Relaxed structures from a DFT study of Se on P's site at the In core of the 90° Shockley partial in InP (F-43m)

They can include metastable forms and reference structures, such as a clean host or a free molecule. Learned potentials proposed many of the starting structures, and made any amorphous part.

The defect in the dipole's cell (In288P287Se, charge +2, net moment 1 μB), relaxed in r2SCAN:
576
Lattice="20.4103 -20.5032 0.021 22.9027 20.5032 -0.0398 0 0 16.707" pbc="T T T"
P 11.415 -10.676 0.022
P 28.301 -7.262 0
In 8.943 -6.388 0.013
In 30.7 -6.426 0.021
P 30.78 -3.861 0.008
P 37.693 -3.926 -0.001
P 8.844 -3.828 0.009
In 3.954 -2.983 0.004
In 1.105 0.428 0.004
In 8.162 0.423 0.031
P 36.879 2.934 -0.007
P 22.077 2.992 -0.014
In 17.404 3.926 -0.011
In 24.496 3.868 -0.016
P 24.6 6.422 -0.008
P 31.881 6.356 0.038
P 17.449 6.46 0.001
In 34.305 7.242 -0.007
In 19.843 7.295 -0.008
In 27.021 7.264 -0.002
P 12.647 9.805 -0.016
P 19.843 9.841 0.001
P 27.051 9.825 -0.007
In 15.042 10.638 0.03
In 22.239 10.698 -0.011
In 29.469 10.675 0.007
P 29.435 13.24 -0.016
P 22.181 13.254 -0.016
In 17.392 14.031 -0.005
In 24.584 14.104 -0.023
In 19.639 17.495 -0.032
P 3.534 -0.444 0.068
In 31.866 3.777 0.112
P 15.005 13.183 0.087
In 14.647 0.621 0.164
In 33.184 -3.085 0.288
P 33.933 -0.615 0.902
In 12.098 0.692 1.234
P 36.006 -0.628 1.742
P 12.745 -3.726 1.928
In 12.668 -6.325 2.028
P 30.046 -0.497 2.003
In 25.393 0.447 1.988
In 40.853 0.447 2.043
P 11.428 3.042 2.011
In 6.747 3.898 2.032
In 13.782 3.973 2.021
In 9.057 7.291 2.026
P 17.626 -17.508 2.091
In 20.035 -16.649 2.097
P 19.912 -14.095 2.094
P 27.081 -14.062 2.07
In 15.029 -13.274 2.098
In 22.316 -13.241 2.093
P 15.036 -10.693 2.094
P 22.284 -10.684 2.087
P 29.447 -10.675 2.076
In 31.855 -9.889 2.085
In 10.212 -9.781 2.115
In 17.463 -9.834 2.094
In 24.682 -9.821 2.088
P 31.842 -7.354 2.091
P 17.518 -7.263 2.096
P 24.718 -7.266 2.084
P 10.226 -7.189 2.1
In 19.946 -6.412 2.09
In 27.118 -6.42 2.083
P 27.224 -3.862 2.073
P 5.211 -3.825 2.105
P 20.1 -3.849 2.092
In 36.513 -3.14 2.102
In 15.281 -2.951 2.064
In 22.527 -2.97 2.076
In 29.62 -3.037 2.092
In 7.626 -2.934 2.12
P 15.924 -0.456 2.101
P 22.949 -0.429 2.054
In 4.769 0.433 2.134
In 18.307 0.437 2.093
P 4.39 2.976 2.073
P 18.516 2.99 2.077
P 25.708 2.993 2.061
In 35.544 3.715 2.079
In 28.165 3.824 2.071
In 20.914 3.863 2.079
P 35.507 6.313 2.069
P 21.008 6.417 2.082
P 28.241 6.391 2.081
P 13.842 6.495 2.075
In 30.676 7.232 2.131
In 16.251 7.281 2.086
In 23.411 7.284 2.082
P 16.246 9.82 2.113
P 23.435 9.841 2.081
P 30.702 9.815 2.095
In 18.638 10.672 2.091
In 25.846 10.695 2.08
P 18.585 13.221 2.093
P 25.806 13.257 2.071
In 20.971 14.09 2.075
In 28.219 14.117 2.073
P 20.838 16.644 2.058
In 23.224 17.512 2.05
P 22.852 20.059 2.055
In 34.224 -6.534 2.222
P 7.231 -0.393 2.243
P 33.032 2.883 2.25
P 34.164 -3.998 2.409
In 32.35 0.415 2.649
Se 12.356 -0.448 3.815
In 28.829 0.429 4.037
In 37.085 0.426 3.991
In 11.575 -3.071 4.096
P 26.443 -0.44 4.129
P 39.566 -0.437 4.058
P 14.933 3.04 4.108
P 36.85 2.969 4.149
P 7.88 3.096 4.144
In 39.289 3.836 4.131
In 10.256 3.955 4.109
P 10.257 6.487 4.114
P 24.438 16.65 4.143
In 19.638 17.527 4.134
P 21.232 -17.52 4.184
In 23.627 -16.659 4.188
P 16.276 -14.107 4.18
P 23.507 -14.107 4.181
In 18.695 -13.25 4.18
In 25.897 -13.248 4.174
P 11.418 -10.687 4.195
P 18.676 -10.689 4.177
P 25.853 -10.698 4.174
In 28.247 -9.868 4.168
In 13.832 -9.783 4.172
In 21.089 -9.835 4.176
P 21.139 -7.275 4.173
P 28.246 -7.328 4.172
P 13.86 -7.192 4.15
In 30.658 -6.589 4.185
In 16.313 -6.385 4.18
In 23.545 -6.405 4.17
In 9.011 -6.285 4.192
P 30.638 -4.067 4.164
P 37.703 -3.901 4.204
P 16.438 -3.813 4.185
P 23.685 -3.848 4.164
P 9.018 -3.665 4.197
In 3.936 -2.992 4.186
In 18.911 -2.975 4.174
In 26.091 -2.986 4.16
P 3.561 -0.446 4.195
P 19.365 -0.439 4.223
In 1.145 0.434 4.161
In 21.803 0.44 4.172
In 14.861 0.503 4.167
P 29.356 2.947 4.182
P 22.085 2.99 4.165
In 17.342 3.867 4.152
In 24.508 3.859 4.154
P 31.877 6.348 4.243
P 17.415 6.413 4.176
P 24.613 6.42 4.164
In 34.308 7.227 4.164
In 12.65 7.307 4.16
In 19.815 7.265 4.168
In 27.034 7.277 4.165
P 12.639 9.839 4.172
P 19.83 9.816 4.175
P 27.074 9.845 4.164
In 15.05 10.624 4.209
In 22.227 10.683 4.169
In 29.495 10.717 4.175
P 22.175 13.239 4.163
P 29.493 13.3 4.158
In 17.394 14.048 4.187
In 24.576 14.094 4.157
In 31.85 3.769 4.333
P 15.025 13.159 4.264
In 8.315 0.579 4.362
In 32.924 -3.123 4.488
P 32.25 -0.634 5.127
In 10.771 0.631 5.69
P 30.171 -0.632 5.947
P 36.122 -0.502 6.136
In 40.82 0.433 6.147
In 29.581 -3.126 6.238
In 25.358 0.46 6.245
P 11.439 3.053 6.168
In 20.895 3.848 6.248
In 13.813 3.904 6.207
In 28.129 3.854 6.244
P 13.834 6.442 6.236
In 9.063 7.285 6.218
P 25.8 13.242 6.244
In 20.972 14.096 6.248
In 28.213 14.097 6.245
P 20.834 16.654 6.226
In 23.221 17.522 6.229
P 22.854 20.072 6.196
P 17.602 -17.518 6.263
In 20.019 -16.662 6.269
P 19.902 -14.105 6.271
P 27.086 -14.067 6.274
In 22.308 -13.251 6.269
In 15.071 -13.23 6.269
P 15.052 -10.661 6.256
P 22.276 -10.694 6.267
P 29.449 -10.676 6.259
In 31.851 -9.868 6.287
In 10.213 -9.786 6.283
In 17.478 -9.822 6.264
In 24.674 -9.83 6.259
P 17.529 -7.259 6.256
P 24.705 -7.277 6.261
P 31.842 -7.332 6.298
P 10.226 -7.193 6.279
In 19.955 -6.411 6.26
In 27.107 -6.45 6.263
In 12.667 -6.336 6.266
P 20.105 -3.853 6.254
P 27.188 -3.897 6.259
P 5.197 -3.849 6.266
P 12.736 -3.733 6.279
In 22.531 -2.979 6.256
In 36.505 -3.048 6.275
In 7.601 -2.939 6.283
In 15.248 -2.946 6.285
P 7.044 -0.435 6.35
P 22.947 -0.439 6.261
In 4.651 0.43 6.316
In 18.152 0.439 6.296
P 4.391 2.982 6.262
P 18.477 2.982 6.251
P 25.688 3.003 6.253
In 35.638 3.84 6.279
In 6.756 3.892 6.261
P 20.997 6.405 6.256
P 28.23 6.413 6.262
P 35.556 6.4 6.254
In 16.235 7.264 6.265
In 23.405 7.27 6.251
In 30.662 7.259 6.308
P 16.241 9.806 6.296
P 23.431 9.828 6.255
P 30.697 9.834 6.271
In 18.637 10.656 6.264
In 25.843 10.681 6.253
P 18.593 13.204 6.265
In 34.234 -6.525 6.367
P 15.659 -0.395 6.387
P 33.218 2.938 6.431
P 34.188 -3.983 6.485
In 33.843 0.463 6.822
P 10.706 -0.429 8.082
In 29.13 0.435 8.189
In 37.36 0.402 8.168
In 25.891 -13.199 8.346
P 25.872 -10.653 8.348
In 28.274 -9.817 8.345
P 13.892 -7.24 8.331
In 16.333 -6.408 8.348
P 16.474 -3.844 8.342
P 23.694 -3.841 8.346
In 18.929 -2.997 8.347
In 26.102 -2.961 8.341
In 11.281 -2.944 8.287
P 19.349 -0.458 8.343
P 39.747 -0.454 8.28
P 26.64 -0.434 8.258
In 21.765 0.443 8.328
P 36.878 2.934 8.346
P 7.946 2.992 8.331
P 22.068 2.99 8.339
P 29.39 2.976 8.31
P 14.955 3.141 8.34
In 39.292 3.85 8.325
In 10.292 3.921 8.267
In 17.375 3.901 8.345
In 24.49 3.868 8.338
P 24.597 6.421 8.346
P 10.258 6.455 8.302
In 34.305 7.242 8.347
In 12.655 7.271 8.328
In 19.828 7.282 8.346
P 12.648 9.804 8.339
P 27.052 9.827 8.347
In 22.234 10.692 8.343
P 22.18 13.249 8.338
P 29.441 13.247 8.341
In 17.392 14.03 8.349
In 24.584 14.102 8.333
P 24.454 16.659 8.316
In 19.638 17.494 8.322
P 21.223 -17.521 8.358
In 23.616 -16.655 8.365
P 16.279 -14.094 8.362
P 23.511 -14.098 8.357
In 18.699 -13.241 8.361
P 11.415 -10.676 8.377
P 18.674 -10.679 8.357
In 13.841 -9.816 8.353
In 21.089 -9.827 8.355
P 21.136 -7.266 8.353
P 28.302 -7.265 8.352
In 8.951 -6.379 8.371
In 23.547 -6.402 8.351
In 30.7 -6.427 8.375
P 30.78 -3.863 8.361
P 37.692 -3.927 8.352
P 8.858 -3.812 8.374
In 3.959 -2.983 8.365
P 3.544 -0.443 8.421
In 1.112 0.429 8.355
In 8.243 0.433 8.416
P 17.428 6.44 8.355
P 31.881 6.356 8.392
In 27.02 7.266 8.352
P 19.836 9.83 8.355
In 15.043 10.638 8.385
In 29.471 10.68 8.362
P 15.005 13.182 8.441
In 14.638 0.639 8.505
In 31.867 3.777 8.466
In 33.183 -3.085 8.641
P 33.932 -0.615 9.255
In 11.939 0.634 10.013
P 36.005 -0.628 10.095
P 12.742 -3.75 10.299
In 25.388 0.446 10.339
P 17.626 -17.507 10.442
In 20.035 -16.648 10.448
P 19.912 -14.095 10.446
P 27.082 -14.055 10.421
In 22.317 -13.241 10.444
P 15.035 -10.692 10.447
P 22.285 -10.685 10.44
P 29.448 -10.676 10.429
In 31.856 -9.889 10.441
In 17.462 -9.832 10.447
In 24.683 -9.822 10.44
P 31.843 -7.355 10.445
P 17.516 -7.261 10.449
P 24.719 -7.268 10.437
In 19.945 -6.413 10.443
In 27.119 -6.422 10.436
In 12.664 -6.336 10.39
P 27.225 -3.864 10.427
P 20.096 -3.85 10.445
In 15.255 -2.967 10.411
In 22.525 -2.973 10.429
In 29.621 -3.038 10.445
P 30.049 -0.498 10.357
P 22.943 -0.431 10.404
In 18.245 0.441 10.435
In 40.849 0.448 10.392
P 4.398 2.978 10.425
P 18.494 2.988 10.433
P 25.706 2.992 10.412
P 11.42 3.089 10.385
In 35.544 3.716 10.433
In 28.164 3.823 10.423
In 6.752 3.908 10.394
In 20.9 3.859 10.43
In 13.789 3.977 10.44
P 35.507 6.313 10.422
P 21 6.413 10.436
P 28.24 6.39 10.434
P 13.839 6.497 10.438
In 9.059 7.29 10.385
In 16.25 7.277 10.449
In 23.404 7.282 10.435
P 23.434 9.84 10.434
P 30.701 9.815 10.45
In 18.637 10.668 10.446
In 25.845 10.697 10.434
P 18.584 13.218 10.446
P 25.81 13.259 10.425
In 20.97 14.088 10.429
In 28.225 14.122 10.432
P 20.837 16.643 10.411
In 23.222 17.511 10.403
P 22.846 20.057 10.398
In 15.029 -13.274 10.452
In 10.21 -9.78 10.47
P 10.223 -7.189 10.459
P 5.223 -3.818 10.462
In 36.513 -3.14 10.455
In 7.641 -2.922 10.499
P 15.833 -0.452 10.469
In 4.789 0.435 10.482
In 30.674 7.233 10.485
P 16.245 9.816 10.468
In 34.224 -6.534 10.575
P 7.256 -0.378 10.601
P 33.033 2.882 10.603
P 34.164 -3.998 10.763
In 32.352 0.415 11.004
P 12.366 -0.464 12.283
In 37.085 0.426 12.345
P 39.567 -0.437 12.409
In 28.828 0.428 12.388
P 21.229 -17.519 12.534
In 23.625 -16.658 12.537
P 16.276 -14.107 12.534
P 23.505 -14.106 12.533
In 18.696 -13.249 12.533
In 25.896 -13.246 12.527
P 11.419 -10.687 12.548
P 18.676 -10.688 12.53
P 25.852 -10.697 12.527
In 28.247 -9.867 12.521
In 13.833 -9.784 12.528
In 21.09 -9.835 12.529
P 21.139 -7.275 12.526
P 28.246 -7.328 12.526
P 13.861 -7.196 12.509
In 30.658 -6.588 12.539
In 16.31 -6.378 12.532
In 23.544 -6.406 12.523
P 30.638 -4.066 12.518
P 16.427 -3.806 12.537
P 23.683 -3.849 12.517
In 3.934 -2.991 12.538
In 18.9 -2.975 12.525
In 26.09 -2.987 12.512
In 11.618 -2.935 12.455
P 3.545 -0.447 12.524
P 26.442 -0.441 12.478
In 1.136 0.434 12.502
In 21.78 0.439 12.51
P 29.355 2.946 12.534
P 14.934 2.992 12.488
P 22.082 2.988 12.51
P 36.85 2.969 12.502
P 7.872 3.11 12.504
In 39.289 3.836 12.484
In 17.328 3.852 12.523
In 24.505 3.858 12.502
In 10.249 3.964 12.51
P 17.411 6.402 12.534
P 24.613 6.419 12.515
P 10.256 6.495 12.477
In 34.308 7.227 12.517
In 12.65 7.309 12.529
In 19.81 7.26 12.526
In 27.034 7.278 12.518
P 12.64 9.841 12.528
P 19.828 9.812 12.529
P 27.076 9.847 12.517
In 22.225 10.681 12.523
In 29.498 10.724 12.529
P 22.174 13.237 12.516
P 29.503 13.307 12.513
In 17.394 14.048 12.54
In 24.575 14.093 12.51
P 24.437 16.648 12.495
In 19.637 17.527 12.486
In 9.021 -6.257 12.551
P 37.703 -3.901 12.557
P 9.053 -3.644 12.558
P 19.335 -0.436 12.555
In 14.736 0.438 12.585
P 31.877 6.348 12.596
In 15.051 10.624 12.564
P 15.026 13.16 12.617
In 8.338 0.595 12.737
In 31.85 3.769 12.686
In 32.924 -3.122 12.842
P 32.25 -0.634 13.481
In 10.821 0.593 13.998
P 30.17 -0.631 14.301
P 36.124 -0.501 14.49
In 40.82 0.433 14.5
P 11.438 3.03 14.544
P 22.854 20.073 14.547
P 17.601 -17.518 14.615
In 20.018 -16.662 14.62
P 19.902 -14.105 14.624
P 27.079 -14.061 14.63
In 22.308 -13.251 14.622
In 15.072 -13.23 14.623
P 15.053 -10.661 14.612
P 22.276 -10.693 14.62
P 29.447 -10.671 14.614
In 31.85 -9.865 14.641
In 10.214 -9.782 14.634
In 17.478 -9.819 14.617
In 24.674 -9.83 14.613
P 17.527 -7.255 14.608
P 24.705 -7.277 14.615
P 10.228 -7.191 14.632
In 19.953 -6.408 14.612
In 27.107 -6.449 14.617
In 12.666 -6.322 14.619
P 5.196 -3.85 14.617
P 27.188 -3.896 14.612
P 20.101 -3.849 14.603
P 12.741 -3.731 14.631
In 29.581 -3.125 14.591
In 22.528 -2.977 14.606
In 36.506 -3.048 14.629
In 7.599 -2.927 14.62
P 22.939 -0.437 14.599
In 25.352 0.461 14.591
P 4.376 2.983 14.614
P 18.496 2.983 14.607
P 25.686 3.003 14.602
In 20.905 3.85 14.599
In 35.638 3.84 14.632
In 6.741 3.897 14.616
In 13.818 3.883 14.584
In 28.128 3.854 14.595
P 13.836 6.429 14.594
P 21.003 6.407 14.609
P 28.23 6.413 14.614
P 35.556 6.4 14.608
In 9.057 7.291 14.577
In 16.233 7.261 14.623
In 23.409 7.271 14.603
P 16.242 9.804 14.65
P 23.433 9.829 14.608
P 30.698 9.834 14.623
In 18.636 10.656 14.617
In 25.844 10.681 14.605
P 18.592 13.204 14.618
P 25.799 13.241 14.596
In 20.971 14.097 14.601
In 28.211 14.098 14.594
P 20.832 16.655 14.578
In 23.219 17.523 14.58
P 31.842 -7.329 14.651
In 34.235 -6.524 14.72
In 15.247 -2.934 14.651
P 6.986 -0.435 14.667
In 4.614 0.428 14.651
In 18.156 0.44 14.652
In 30.662 7.26 14.66
P 34.189 -3.982 14.838
P 15.702 -0.398 14.761
P 33.218 2.939 14.784
In 33.844 0.463 15.175
P 10.534 -0.468 16.353
In 29.126 0.436 16.541
In 37.363 0.402 16.523
In 11.255 -2.93 16.608
P 39.751 -0.452 16.636
P 26.635 -0.431 16.607
In 10.282 3.915 16.629
P 21.216 -17.522 16.712
In 23.608 -16.655 16.717
P 16.28 -14.094 16.716
P 23.508 -14.098 16.712
In 18.7 -13.241 16.714
In 25.889 -13.2 16.704
P 18.674 -10.679 16.71
P 25.871 -10.653 16.704
In 13.841 -9.814 16.707
In 21.089 -9.826 16.708
In 28.272 -9.814 16.7
P 21.136 -7.264 16.706
P 13.894 -7.237 16.682
In 16.335 -6.407 16.704
In 23.546 -6.4 16.704
P 16.48 -3.846 16.7
P 23.692 -3.838 16.697
In 18.932 -2.992 16.701
In 26.1 -2.959 16.693
P 19.376 -0.458 16.69
In 21.782 0.445 16.679
P 7.931 2.99 16.678
P 29.388 2.976 16.662
P 15.025 3.133 16.683
In 39.293 3.849 16.679
P 10.255 6.453 16.654
In 12.652 7.271 16.676
P 24.45 16.66 16.668
